{"compound": "Ba4Ir2CuZn", "space_group": "P-6m2", "method": "r²SCAN+rVV10", "real dielectric function ε1(633 nm)": 3.5, "imaginary part of the dielectric function at 633 nm": 12}
{"compound": "Ga5Ge", "space_group": "Cmmm", "method": "r²SCAN", "real dielectric function ε1(633 nm)": -57, "imaginary part of the dielectric function at 633 nm": 29}
{"compound": "Ni3Cu", "space_group": "Cmmm", "method": "r²SCAN", "real dielectric function ε1(633 nm)": -12, "imaginary part of the dielectric function at 633 nm": 17}
{"compound": "CaAl3", "space_group": "R-3m", "method": "r²SCAN", "real dielectric function ε1(633 nm)": -13, "imaginary part of the dielectric function at 633 nm": 25}
{"compound": "Pd4Ag3Ga", "space_group": "I4/mmm", "method": "r²SCAN", "real dielectric function ε1(633 nm)": -7.3, "imaginary part of the dielectric function at 633 nm": 17}
{"compound": "PdSbTe4", "space_group": "P2/m", "method": "r²SCAN+rVV10", "real dielectric function ε1(633 nm)": -21, "imaginary part of the dielectric function at 633 nm": 18}
{"compound": "NbMo14Cr", "space_group": "P4/mmm", "method": "r²SCAN", "real dielectric function ε1(633 nm)": -0.50, "imaginary part of the dielectric function at 633 nm": 34}
{"compound": "Sc2SbSe", "space_group": "Pnma", "method": "r²SCAN", "real dielectric function ε1(633 nm)": 7.7, "imaginary part of the dielectric function at 633 nm": 7.8}